| compound | space group | theory | result | observed |
|---|---|---|---|---|
| AuInSn | R-3m, #166 | MACE-MPA-0 (machine-learned potential) | G$_{H}$ 16.70 GPa; Hill-averaged Young's modulus 45.83 GPa; c$_{11}$ 81.49 GPa; c$_{12}$ 48.40 GPa; c$_{13}$ 49.94 GPa; c$_{33}$ 77.53 GPa | - |
| monoclinic ZrO$_{2}$ | P2$_{1}$/c, #14 | r²SCAN | G$_{H}$ 92.15 GPa; Hill-averaged Young's modulus 237.5 GPa; relative energy E$_{rel}$ (reference: P42/nmc structure) -26.86 meV/atom; Poisson's ratio (Voigt–Reuss–Hill average) 0.289; polycrystalline P-wave velocity 7.332 km/s | shear modulus = 97 GPa (baddeleyite), Young's modulus = 250 GPa (monoclinic), Poisson's ratio = 0.3 (monoclinic, ceramic); ZrO2 (phase not stated): longitudinal speed of sound = 7020 m/s, or 7.02 km/s (ceramic, sample density 5.70 g/cm3) |
| Ti3GaN2 | P63/mmc | SevenNet-l3i5 (machine-learned potential) | G$_{H}$ 97.68 GPa; Hill-averaged Young's modulus 254.6 GPa; c$_{11}$ 342.1 GPa; c$_{12}$ 149.1 GPa; c$_{13}$ 144.5 GPa; c$_{33}$ 382.7 GPa | - |
| Hg3STe2 | Imm2 | BEEF-vdW | G$_{H}$ 11.19 GPa; Hill-averaged Young's modulus 30.12 GPa; Poisson's ratio (Voigt–Reuss–Hill average) 0.346; polycrystalline P-wave velocity 2.586 km/s; transverse acoustic velocity v$_{T}$ in polycrystalline form 1.254 km/s; θ$_{D}$ from elastic constants 128.8 K | - |